First-principles data

a-SiO2 (4.1 OH/nm²), band of the symmetric Si-C stretch of CH3 bonded to Si (mixed with the symmetric Si-O stretch of O bonded to two Si; motion of the slab's own bonds; one mode per cell) at the reacting site after the step O-H* + SiMe3(OEt) → O-SiMe3* + EtOH, simulation cell of 1.5 nm² | DFT-PBEsol (remark: such values missed their lab check in r2SCAN+rVV10; one small patch, and a learned potential made the glass; the product may have lower forms; less sure, as it couples to atoms that were held) | harmonic vibrational frequency: 585 cm^-1